Co$_2$AgCu(11$\bar{2}$0) (R$\bar{3}$m) (7.7 Å film) was studied in DFT-PBEsol, where its calculated band gap equals 0.00 eV. Within DFT-HSE06, VRh$_2$Ga(110) (P4/mmm) (7.9 Å film) is found to have a calculated band gap of 0.00 eV. Mg$_4$ZnCdO$_6$ (Pm) was studied in DD-r²SCANH, where its calculated band gap equals 4.93 eV. Within HSE06+D3(BJ), HfZrNbS6 (P312) is found to have a calculated band gap of 0.00 eV.